According to r²SCAN+rVV10, the (100) face of L10 TiGa (space group P4/mmm) has a work function Φ of 4.56 eV.
According to r2SCAN meta-GGA, the (001) face of Ir$_2$Pt$_3$Ga (space group C2/m) has a work function Φ of 5.40 eV.
According to r2SCAN meta-GGA, the (111) face of Li$_2$MgPb (space group Fm-3m) has a work function Φ of 3.12 eV.
At the r2SCAN meta-GGA level, the (211) face of Ta$_2$Co (space group I4/mcm) (spin-restricted) shows a work function Φ of 4.42 eV.